DFT results

trigonal CdPbSeTe (space group P3m1) was studied in WC, where its mean atomic volume equals 35.0 Å3/atom.
cubic cadmium aluminum telluride (CdAl2Te4) (space group Fd-3m) was studied in GGA-PBE, where its lowest zone-centre optic mode frequency (negative when imaginary) equals 55.57 cm-1 and its optical birefringence (extraordinary minus ordinary) equals 0.000.
Within rigid-ion Morse (force field), alpha-AlLiO2 (remark: without LO-TO splitting) is found to have a highest-frequency Γ mode without LO–TO splitting of 849 cm-1.
Within GGA-PBE, Cd6SSe2Te3 (space group Cm) (-1.5% biaxial strain in the (001) plane) is found to have a longest center-to-vertex distance in the S coordination polyhedron of 2.637 Å and a strain perpendicular to the (001) plane of 1.701 %.
tetragonal indium aluminum arsenide (In2Al3As5) (space group I-4m2) (shear strain of +1.5% between the [100] and [001] directions) was studied in GGA-PBEsol, where its theoretical energy band gap equals 0.82 eV.
rhombohedral cadmium hafnium chloride (CdHfCl6) (space group R-3m) was studied in rev-vdW-DF2, where its ΔHf equals -1.62 eV per atom.
Within GGA-PBE, wurtzite HgS (space group P63mc) (on the lattice of CdS) (remark: doubtful) is found to have an isotropic shear modulus μ (Hill approximation) of 13.52 GPa, an E_Hill of 37.65 GPa, an elastic stiffness c11 of 78.02 GPa, an elastic stiffness c12 of 53.60 GPa, an elastic stiffness c13 of 43.07 GPa and an elastic stiffness c33 of 86.49 GPa.
Within PBEsol+D3(BJ), InPS4 (space group I-4) (at 1 GPa) is found to have a hole effective mass (harmonic mean over directions) of 0.811 m₀.
Fe4CoPt2Ni (space group Amm2) was studied in GGA-PBEsol, where its lattice parameter a equals 4.198 Å, its length of lattice vector b equals 5.160 Å, its c equals 8.948 Å, its D_calc equals 12.53 g/cm³, its average nearest-neighbour interatomic distance equals 2.508 Å and its shortest bond length from Co to its first coordination sphere equals 2.462 Å.
Within GGA-PBEsol, monoclinic indium gallium aluminum nitride (InGaAlN3) (space group Cm) is found to have a lattice parameter a of 10.84 Å, a length of lattice vector b of 3.247 Å, a c of 4.621 Å, a D_calc of 5.724 g/cm³, an average nearest-neighbour interatomic distance of 1.942 Å and a β (conventional cell) of 115.2 deg.
Ni (space group Im-3m) was studied in SevenNet-l3i5 (machine-learned potential) (remark: doubtful: the cell is unstable against strain in DFT), where its elastic stiffness c11 equals 195.9 GPa, its elastic stiffness c12 equals 240.4 GPa and its elastic stiffness c44 equals 146.5 GPa.
3R-TaSe2 (space group R3m) (started as R3m (form 1)) was studied in PBE+D3(BJ), where its ab-plane ρ × λ equals 11.97 10⁻¹⁶ Ω m², its ρλ along the c-axis equals 120.4 10⁻¹⁶ Ω m² and its relative energy vs. the 2H polytype equals -5.43 meV per atom.